Simulation summary

* H3O⁺-assisted Si–O bond cleavage by H3PO4 in the low-k organosilicate cluster model Si(CH3)2(OH)-OSiH3 in aqueous solution, microsolvated by 3 additional H2O, c(preassociated etchant) = 1 mol/L, direct path without an adduct: PBE0-D3(BJ)/SMD//B3LYP-D4 (remark: this method missed its lab check; the change with temperature is unreliable) log10 of the pseudo-first-order Eyring rate constant per bond in s⁻¹ at 80 °C and 1 mol/L preassociated etchant -1.5, log10 of the pseudo-first-order Eyring rate constant per bond in s⁻¹ at 160 °C and 1 mol/L preassociated etchant -0.8
* acid hydrolysis of the Si–O bond in SiF3-OTi(OH)3 (titanium silicate cluster model) with H3O⁺ in aqueous solution, microsolvated by 3 extra waters, 1 mol/L etchant, associative route: LC-ωPBE-D3(BJ)/SMD//B3LYP-D4 (remark: this method missed its lab check; the change with temperature is unreliable; the metal has fewer neighbors than in many solids, so may react far more easily than its film; the metal may hold too few waters; forms with a further bridge, which can be much lower, were left out) base-10 logarithm of the per-bond Eyring rate in s⁻¹ at 80 °C and an etchant concentration of 1 mol L⁻¹ 5.7, base-10 logarithm of the per-bond Eyring rate in s⁻¹ at 160 °C and an etchant concentration of 1 mol L⁻¹ 5.1
* Si–H bond breaking in the silicon cluster model SiH2(SiH3)–H by the HF2⁻ anion and NH4⁺ cation in aqueous solution, 3 additional explicit water molecules, 1 M preassociated etchant, associative pathway: r2SCAN-D4/SMD//B3LYP-D4 (remark: this method missed its lab check; the change with temperature is unreliable) log10 of the pseudo-first-order Eyring rate constant per bond in s⁻¹ at 80 °C and 1 mol/L preassociated etchant 1.2
* Si–Br bond-breaking reaction of Si(SiH3)3–Br, a cluster model for Si following halogen-based etching, with HF2⁻(aq), microsolvated by 3 extra waters, 1 mol/L etchant, associative route: DLPNO-CCSD(T)/CBS//B3LYP-D4 plus ωB97M-V/SMD solvation (remark: this method missed its lab check; the change with temperature is unreliable; rough, as its top isn't a saddle) base-10 logarithm of the per-bond Eyring rate in s⁻¹ at 80 °C and an etchant concentration of 1 mol L⁻¹ 7.9
* aqueous reaction in which the HO2⁻ anion oxidizes the silicon–germanium bond of the SiGe model cluster SiH2(GeH3)-GeH3, 1 mol L⁻¹ etchant, stepwise oxidation mechanism, no extra explicit waters: r2SCAN-D4/SMD//B3LYP-D4 (remark: this method missed its lab check; the change with temperature is unreliable; another path, with a much lower barrier, may be taken instead; with so few waters the barrier may be far off; ωB97M-V's barriers for Ge and SiGe are far above those from measured etch rates) base-10 logarithm of the per-bond Eyring rate in s⁻¹ at 80 °C and an etchant concentration of 1 mol L⁻¹ 8.0
* HF-induced Si–C bond rupture in SiF3-CH2CH2SiH3 (a molecular model of SiC or SiCO) in aqueous media, microsolvated by 3 extra waters, 1 mol/L etchant, associative route: LC-ωPBE-D3(BJ)/SMD//B3LYP-D4 (remark: this method missed its lab check; the change with temperature is unreliable) base-10 logarithm of the per-bond Eyring rate in s⁻¹ at 80 °C and an etchant concentration of 1 mol L⁻¹ -8.8
* aqueous-phase Si–N bond cleavage by H2O in the silicon nitride model cluster SiF3-N(SiH3)2, 1 M etchant, no further explicit water, associative path: ωB97M-V/C-PCM//B3LYP-D4 (remark: this method missed its lab check; the change with temperature is unreliable; ωB97M-V's Si-N barriers are far below those from measured etch rates) log10 of the Eyring rate constant per bond (s⁻¹) in pure water at 80 °C -5.0, log10 of the Eyring rate constant per bond (s⁻¹) in pure water at 160 °C -2.6
* Ti–N bond cleavage in TiF3-NH2 (a cluster model of the oxidized titanium nitride surface) by F⁻ in aqueous solution, 3 additional explicit waters, etchant concentration 1 mol/L, via initial coordination of the entering group to the metal: DLPNO-CCSD(T)/CBS//B3LYP-D4 plus ωB97M-V/SMD solvation (remark: this method missed its lab check; the change with temperature is unreliable; the metal has fewer neighbors than in many solids, so may react far more easily than its film; the metal may hold too few waters; ωB97M-V's barriers on metals are below measured ones) base-10 logarithm of the per-bond Eyring rate in s⁻¹ at 80 °C and an etchant concentration of 1 mol L⁻¹ 4.1
* ethylenediamine-assisted hydrolysis of the Si–C bond in the low-k organosilicate cluster model Si(OH)2F–CH3 in aqueous solution, microsolvated by 3 extra waters, 1 mol/L etchant, associative route: LC-ωPBE-D3(BJ)/SMD//B3LYP-D4 (remark: this method missed its lab check; the change with temperature is unreliable) base-10 logarithm of the per-bond Eyring rate in s⁻¹ at 80 °C and an etchant concentration of 1 mol L⁻¹ -9.1
* HF-mediated Si–N bond cleavage in the SiF3-NHSi(NH2)3 cluster model of SiN_x in water, microsolvated by 3 extra waters, 1 mol/L etchant, associative route: ωB97M-V/C-PCM//B3LYP-D4 (remark: this method missed its lab check; the change with temperature is unreliable; another path, with a much lower barrier, may be taken instead; ωB97M-V's Si-N barriers are far below those from measured etch rates) base-10 logarithm of the per-bond Eyring rate in s⁻¹ at 80 °C and an etchant concentration of 1 mol L⁻¹ 5.8
* the aqueous cleavage of the Ge-Si bond of GeH3-SiH3 (a cluster model of SiGe) by HF with H3O⁺, 3 further explicit waters, etchant at 1 mol/L, its parts already together, direct path with no adduct: ωB97M-V/C-PCM//B3LYP-D4 (remark: this method missed its lab check; the change with temperature is unreliable; ωB97M-V's barriers for Ge and SiGe are far above those from measured etch rates) log10 of the pseudo-first-order Eyring rate constant per bond in s⁻¹ at 80 °C and 1 mol/L preassociated etchant -19.3
* the aqueous cleavage of the Si-O bond of Si(OSiH3)2(O⁻)-OSiH3 (a cluster model of SiO2 in an alkali) by HF with H3O⁺, 3 further explicit waters, etchant at 1 mol/L, its parts already together, associative path: PBE0-D3(BJ)/SMD//B3LYP-D4 (remark: this method missed its lab check; the change with temperature is unreliable) log10 of the pseudo-first-order Eyring rate constant per bond in s⁻¹ at 80 °C and 1 mol/L preassociated etchant 5.4
* reaction of H3PO4 with SiF3–OSi(OH)3 (model compound for SiO2) that cleaves the Si–O linkage in aqueous solution, microsolvated by 2 extra waters, 1 mol/L etchant, associative route: PBE0-D3(BJ)/SMD//B3LYP-D4 (remark: this method missed its lab check; the change with temperature is unreliable; a lower path may exist) base-10 logarithm of the per-bond Eyring rate in s⁻¹ at 80 °C and an etchant concentration of 1 mol L⁻¹ 3.7, base-10 logarithm of the per-bond Eyring rate in s⁻¹ at 160 °C and an etchant concentration of 1 mol L⁻¹ 3.3
* neutral aqueous hydrolysis of Ge(SiH3)(OH)2–SiH3 (a cluster mimicking SiGe) at the Ge–Si bond, 4 additional explicit water molecules, pure water, associative mechanism: PBE0-D3(BJ)/SMD//B3LYP-D4 (remark: this method missed its lab check; the change with temperature is unreliable; ωB97M-V's barriers for Ge and SiGe are far above those from measured etch rates) log10 of the Eyring rate constant per bond (s⁻¹) in pure water at 80 °C -10.2, log10 of the Eyring rate constant per bond (s⁻¹) in pure water at 160 °C -7.8
* the aqueous cleavage of the Si-Si bond of Si(SiH3)F2-SiH3 (a cluster model of silicon) by F⁻, no further explicit waters, etchant at 1 mol/L, associative path: PBE0-D3(BJ)/SMD//B3LYP-D4 (remark: this method missed its lab check; the change with temperature is unreliable; rough, as its top isn't a saddle; with so few waters the barrier may be far off) base-10 logarithm of the per-bond Eyring rate in s⁻¹ at 80 °C and an etchant concentration of 1 mol L⁻¹ 2.0
* the aqueous cleavage of the Ge-O bond of Ge(OGeH3)(OH)2-OGeH3 (a cluster model of GeO2) by H2O2 (keeping its O-O bond), 3 further explicit waters, etchant at 1 mol/L, associative path: PBE0-D3(BJ)/SMD//B3LYP-D4 (remark: this method missed its lab check; the change with temperature is unreliable) base-10 logarithm of the per-bond Eyring rate in s⁻¹ at 80 °C and an etchant concentration of 1 mol L⁻¹ 2.9